Calculated properties

RPBE on r²SCAN geometries predicts that V on W's site in amorphous W2N (mean over sites) (remark: not checked against measurements; a learned potential made the glass; sites were chosen for an easy hop of the host's atom) has a binding energy to a neighboring W vacancy (positive = attractive) of -0.11 eV, an E_m (hop into adjacent W vacancy) of 1.07 eV and a vacancy-assisted diffusion activation energy measured from the W self-diffusion value (difference of migration barriers, less the binding to the vacancy) of -0.42 eV.
RPBE on r²SCAN geometries predicts that boron in place of an tungsten atom in amorphous WN (avg. over sites) (remark: not checked against measurements; a learned potential made the glass; some hops differ from the host atom's; sites were chosen for an easy hop of the host's atom) has a binding energy to a neighboring W vacancy (positive = attractive) of 0.37 eV.
DFT-r2SCAN gives rhodium in place of an tungsten atom in amorphous W36Si14N50 (avg. over sites) (remark: not checked against measurements; a learned potential made the glass; some hops differ from the host atom's; only 2 sites gave a value; sites were chosen for an easy hop of the host's atom) a binding energy to a neighboring W vacancy (positive = attractive) of 0.11 eV.
RPBE on r²SCAN geometries gives Ir on W's site in amorphous W4N (mean over sites) (remark: not checked against measurements; a learned potential made the glass; sites were chosen for an easy hop of the host's atom) a binding energy to a neighboring W vacancy (positive = attractive) of 0.10 eV and a vacancy-assisted diffusion activation energy measured from the W self-diffusion value (difference of migration barriers, less the binding to the vacancy) of 0.00 eV.
RPBE on r²SCAN geometries predicts that molybdenum in place of an tungsten atom in amorphous W4N (avg. over sites) (remark: not checked against measurements; a learned potential made the glass; some hops differ from the host atom's; sites were chosen for an easy hop of the host's atom) has a binding energy to a neighboring W vacancy (positive = attractive) of 0.02 eV and a vacancy-assisted diffusion activation energy measured from the W self-diffusion value (difference of migration barriers, less the binding to the vacancy) of -0.16 eV.
DFT-r2SCAN predicts that antimony in place of an tungsten atom in amorphous W2N (avg. over sites) (remark: not checked against measurements; a learned potential made the glass; sites were chosen for an easy hop of the host's atom) has a binding energy to a neighboring W vacancy (positive = attractive) of 0.70 eV.
RPBE on r²SCAN geometries predicts that Al on W's site in amorphous Ru46W28N26 (mean over sites) (remark: not checked against measurements; a learned potential made the glass; only 1 site gave a value; sites were chosen for an easy hop of the host's atom) has a binding energy to a neighboring W vacancy (positive = attractive) of 0.24 eV.
DFT-r2SCAN gives beryllium in place of an tungsten atom in amorphous W2N (avg. over sites) (remark: not checked against measurements; a learned potential made the glass; sites were chosen for an easy hop of the host's atom) a binding energy to a neighboring W vacancy (positive = attractive) of -0.14 eV and a vacancy-assisted diffusion activation energy measured from the W self-diffusion value (difference of migration barriers, less the binding to the vacancy) of -0.74 eV.
DFT-r2SCAN predicts that aluminum in place of an tungsten atom in amorphous W2C (avg. over sites) (remark: not checked against measurements; a learned potential made the glass; only 1 site gave a value; sites were chosen for an easy hop of the host's atom) has a binding energy to a neighboring W vacancy (positive = attractive) of -0.77 eV, an E_m (hop into adjacent W vacancy) of 0.55 eV and a vacancy-assisted diffusion activation energy measured from the W self-diffusion value (difference of migration barriers, less the binding to the vacancy) of 0.30 eV.
RPBE on r²SCAN geometries predicts that Sn on W's site in amorphous WN (mean over sites) (remark: not checked against measurements; a learned potential made the glass; only 2 sites gave a value; sites were chosen for an easy hop of the host's atom) has a binding energy to a neighboring W vacancy (positive = attractive) of 0.40 eV and a vacancy-assisted diffusion activation energy measured from the W self-diffusion value (difference of migration barriers, less the binding to the vacancy) of -1.23 eV.
PBEsol on r²SCAN geometries predicts that molybdenum in place of an tungsten atom in amorphous W39Si23N38 (avg. over sites) (remark: not checked against measurements; a learned potential made the glass; sites were chosen for an easy hop of the host's atom) has a binding energy to a neighboring W vacancy (positive = attractive) of -0.05 eV, an E_m (hop into adjacent W vacancy) of 1.29 eV and a vacancy-assisted diffusion activation energy measured from the W self-diffusion value (difference of migration barriers, less the binding to the vacancy) of -0.09 eV.
PBEsol on r²SCAN geometries gives phosphorus in place of an tungsten atom in amorphous W2N (avg. over sites) (remark: not checked against measurements; a learned potential made the glass; some hops differ from the host atom's; sites were chosen for an easy hop of the host's atom) a binding energy to a neighboring W vacancy (positive = attractive) of 0.41 eV.
DFT-r2SCAN gives Rh on W's site in amorphous W4N (mean over sites) (remark: not checked against measurements; a learned potential made the glass; some hops differ from the host atom's; sites were chosen for an easy hop of the host's atom) a binding energy to a neighboring W vacancy (positive = attractive) of 0.10 eV and a vacancy-assisted diffusion activation energy measured from the W self-diffusion value (difference of migration barriers, less the binding to the vacancy) of -0.22 eV.
PBEsol on r²SCAN geometries gives K on W's site in amorphous WN (mean over sites) (remark: not checked against measurements; a learned potential made the glass; only 2 sites gave a value; sites were chosen for an easy hop of the host's atom) a binding energy to a neighboring W vacancy (positive = attractive) of 0.31 eV.